DFT results

YCu2InO4 (#12) by DFT (LDA) → formation energy -1.92 eV/atom
PtNi6Al (#123) by DFT-PBE (remark: doubtful: it includes the strain energy of another functional's geometry) → formation energy -0.22 eV/atom
HgRuPBi (#160) by DFT-PBE → formation energy 0.08 eV/atom
NbWSe2Te2 (#156) by DFT-PBE (remark: doubtful: it includes the strain energy of another functional's geometry) → formation energy -0.40 eV/atom
NbMoRu6 (#123) by LAK (remark: doubtful: it includes the strain energy of another functional's geometry) → formation energy -0.06 eV/atom
ZrN (#194), starting from the P63/mmc structure by SCAN (remark: doubtful: it includes the strain energy of another functional's geometry) → formation energy -1.96 eV/atom; vs experimental value: ZrN (Fm-3m): formation enthalpy -365.5 kJ/mol (298 K)
WZrS4 (#187) by PBE+rVV10L → formation energy -1.07 eV/atom
GeSi4C (#44) by PET-OMat-S (machine-learned potential) → formation energy 0.28 eV/atom
Sr2OBr2 (#65) by DFT (r2SCAN) → formation energy -2.58 eV/atom
ZrNbSe4 (#164) by PET-MAD-S 1.6 (machine-learned potential) (remark: doubtful: it includes the strain energy of another functional's geometry) → formation energy -1.21 eV/atom
beta-Sn3N4 by DFT-PBEsol → formation energy 0.15 eV/atom
Li3AuH4O4 (#8) by DFT-PBE (remark: doubtful: it includes the strain energy of another functional's geometry) → formation energy -1.22 eV/atom